| crystal | method | remark | result |
|---|---|---|---|
| isolated Cr adatom on H-covered Ru(0001) (1 ML H, fcc sites) | RPBE | the same calculation in r2SCAN+rVV10 missed its lab check on barriers | minimum activation energy for surface diffusion by hopping 0.240 eV |
| a single Pt adatom on Cu(110) | r²SCAN+rVV10 | this method missed its lab check on barriers | minimum activation energy for surface diffusion by hopping 0.507 eV; activation energy for adatom hopping in the second easiest direction 2.131 eV; activation barrier for atomic exchange between the adatom and the surface layer 0.310 eV |